the dissociative attachment of a free electron to SnFCl2 (gas phase, products SnFCl⁻ and Cl) was studied in B2GP-PLYP-D3(BJ)//ωB97X-D3(BJ) (remark: not checked against measurements), where its thermochemical onset at 0 K equals 0.30 eV.